DFT results

Formula	Symmetry	System	Theory	Result	experiment
Nb5B3	Amm2	-	r²SCAN	formation energy -0.65 eV/atom	-
BaSrYNbO₆	F4̄3m	-	HSE	calculated least direct gap 4.51 eV; calculated band gap with spin-orbit coupling 4.48 eV	-
Re3Tc5OsGe	Amm2	-	r²SCAN	magnetic moment 0.00 μB/atom	-
Sc₂W₃N₆	Cm	-	r²SCAN	calculated band gap 1.01 eV	-
Ag₂InSbO₆	P1̄	-	r²SCAN+rVV10	volume 13.0 Å³/atom	-
AlMoO3(PO4)	R3	-	r²SCAN+rVV10	magnetic moment 0.00 μB/atom	-
LiBe₂AlO₄	R3̄m	-	HSE	calculated band gap 9.01 eV	-
Ni₂In₂O₅	C2/m	-	r²SCAN+U	magnetic moment 0.00 μB/atom	-
SnIrO₄	Cmmm	-	r²SCAN	volume 11.5 Å³/atom	-
HfVMnC	I4mm	-	r²SCAN	shear modulus 119 GPa; Young's modulus 282 GPa	-
FeO	Immm	start: HSE06	spin-polarised G0W0@HSE06 (with r²SCAN+U's spin-orbit coupling added)	band gap by G0W0 from HSE06 with spin-orbit coupling 2.07 eV; splitting of the conduction edge between the spins by G0W0 from HSE06 with spin-orbit coupling 0.00 eV; margin from the conduction edge up to the lowest empty d level by G0W0 from HSE06 with spin-orbit coupling 1.10 eV	-
TiSn₃Sb₅	Pmmm	-	r²SCAN	volume 27.6 Å³/atom	-
Ca3TeSe2	P21/m	-	r²SCAN	calculated band gap 2.04 eV	-
PdSnGe	P4/nmm	-	r²SCAN	density 8.58 g/cm³; energy above competing phases 229 meV/atom; cohesive energy 3.85 eV/atom; states at Fermi level 0.48 per eV per atom	-
Ba₃HfO₅	C2/m	-	r²SCAN	calculated least direct gap 2.75 eV	-
YInSe₂	R3̄m	-	r²SCAN+rVV10	density 5.36 g/cm³; energy above competing phases 33 meV/atom; cohesive energy 4.60 eV/atom	-
Ni₂TiSiO₆	P1̄	-	r²SCAN+U	largest atomic moment 1.71 μB; magnetisation 0.00 T; lead of parallel spins over the best other order -3 meV per magnetic atom	-
M'-type GdTaO₄	-	-	r²SCAN	formation energy -3.51 eV/atom	-
KSrRhNbO₆	Fddd	double counting: following, bands: pbesol, kelvin: 600	PBEsol+DMFT at 600 K, paramagnetic	paramagnet's gap by DMFT 0.0 eV; mass enhancement by DMFT 1.62; electronic heat capacity coefficient γ by DMFT, per formula unit 27.2 mJ/(mol K²); paramagnet's largest lasting local moment along one axis by DMFT 0.51 μB; largest instantaneous local moment along one axis by DMFT 1.37 μB	-
VWC2	P63/mmc	no spin	r²SCAN	volume 9.6 Å³/atom	-
RuSiO₆	P3̄	-	r²SCAN+rVV10	density 3.08 g/cm³; energy above competing phases 84 meV/atom; cohesive energy 5.12 eV/atom	-
WRuIr2	P4/mmm	-	r²SCAN	magnetic moment 0.00 μB/atom	-
MgBeS2	P3m1	-	r²SCANh	calculated band gap 3.98 eV	-
TeO₂	I4̄2d	(211) slab	r²SCAN+rVV10	surface energy 0.49 J/m2	-
Bi2Fe4O9	Pbam	-	r²SCAN+U	density 6.35 g/cm³; energy above competing phases 0 meV/atom	density 6.51 g/cm³ (orthorhombic, ceramic)
HgNiSe2	C2/m	-	r²SCAN+rVV10	volume 21.1 Å³/atom	-
Bi₂SnO₄	P2₁	-	r²SCAN+rVV10	calculated least direct gap 2.32 eV	-
AlV₂F₉	P3̄m1	-	r²SCAN+U	bulk modulus 120 GPa	-
PbMgCd4O2(OH)6F4	Pm	start: HSE06	GW (G0W0@HSE06)	calculated band gap 3.66 eV	-
CuAuGeSe3	Cc	-	r²SCAN+rVV10	calculated band gap 0.65 eV	-
Tl₄In₂Se₅	P31m	(101̄1) slab	r²SCAN+rVV10	surface energy 0.37 J/m2	-
YMg₃N₃	P6₃/mmc	-	r²SCAN	formation energy -0.92 eV/atom	-